hexagonal MnAuCu<sub>6</sub> (P-6m2), neutral Mn<sub>Cu</sub> defect (site 1 of 2), supercell size: 24 atoms / HISS (remark: not the ground state) / N(E) within ~0.4 eV of E<sub>F</sub>: 0.237 states/eV per atom / near-E<sub>F</sub> spin polarization: 0.36 % / total magnetization of the cell: 18.71 μB / maximum spin magnetic moment on a single atom: 4.510 μB
trigonal NbCo<sub>3</sub> (P3m1), neutral V<sub>Co</sub> defect (site 2 of 5), supercell size: 36 atoms / r2SCAN (remark: not the ground state) / N(E) within ~0.4 eV of E<sub>F</sub>: 1.114 states/eV per atom / near-E<sub>F</sub> spin polarization: -29.18 % / total magnetization of the cell: 42.13 μB / maximum spin magnetic moment on a single atom: 1.804 μB
tetragonal Pd<sub>6</sub>NiAg (P4/mmm), neutral V<sub>Pd</sub> defect (next to 4 Ag and 8 Pd), supercell size: 32 atoms / HSE06 (remark: doubtful: the cells may be in different spin or electronic states, so their differences needn't come from the stated change) / N(E) within ~0.4 eV of E<sub>F</sub>: 0.438 states/eV per atom / near-E<sub>F</sub> spin polarization: -46.32 % / total magnetization of the cell: 12.42 μB / maximum spin magnetic moment on a single atom: 1.544 μB
monoclinic Mg<sub>5</sub>Ag<sub>6</sub>Pb (C2/m) / SG4 / N(E) within ~0.4 eV of E<sub>F</sub>: 0.278 states/eV per atom